{"formula": "V5Pd", "sg": "P4/mmm", "xc": "SCAN", "remark": "doubtful: it includes the strain energy of another functional's geometry", "formation enthalpy [eV per atom]": -0.11}
{"formula": "RbZnP", "sg": "P63/mmc", "xc": "PBEsol", "stiffness matrix element C33 [GPa]": 56.50, "stiffness matrix element C44 [GPa]": 17.10, "isotropic Poisson ratio (VRH)": 0.218, "isotropic aggregate VP [km s⁻¹]": 4.399, "S-wave velocity of the polycrystalline material [km s⁻¹]": 2.641, "ΘD (elastic) [K]": 295.6}